Simulation summary

With GGA-PBE, we obtain for Ruddlesden-Popper Sr2TiO4 [I4/mmm] (+2% biaxial strain in the (110) plane) (remark: doubtful) a hole mass (harmonic mean over directions) of 1.559 m_e.

With rev-vdW-DF2, we obtain for BN (boron nitride) [Fmm2] (-3% strain along the [010] axis, no transverse cell relaxation) a hole mass (harmonic mean over directions) of 0.918 m_e, an energy relative to the unstrained cell of 1.153 meV/atom and a uniaxial stress, positive in tension of -1.247 GPa.

Calculations on Sc2Ge2Se5 [P-3m1] with LDA yield a hole mass (harmonic mean over directions) of 0.665 m_e, a shear modulus (Hill average) of 25.56 GPa, a Young's modulus (Hill average) of 64.57 GPa, an elastic constant C11 of 109.7 GPa and an elastic constant C12 of 28.75 GPa.

Calculations on YSc2InN4 [P4mm] (under an applied pressure of 7.5 GPa) with revPBE yield a hole mass (harmonic mean over directions) of 0.396 m_e.

Calculations on cubic strontium titanium oxide [Pm-3m] with GGA-PBEsol (remark: doubtful) yield a hole mass (harmonic mean over directions) of 1.123 m_e.

Calculations on 2H-SiC [P63mc] (+1.2% biaxial strain in the (10-10) plane) with GGA-PBEsol yield a hole mass (harmonic mean over directions) of 0.668 m_e, an energy relative to the unstrained cell of 4.987 meV/atom and a mean in-plane stress, positive in tension of 6.378 GPa. In experiments on unstrained SiC (6H, P63mc), the hole mass is 1 m_e (single overall value).

With LDA, we obtain for MgCdO2 [P4/nmm] a hole mass (harmonic mean over directions) of 0.699 m_e.

With WC, we obtain for ordered Sn0.25Si0.75O2 [Fmm2] (remark: doubtful) a hole mass (harmonic mean over directions) of 1.868 m_e.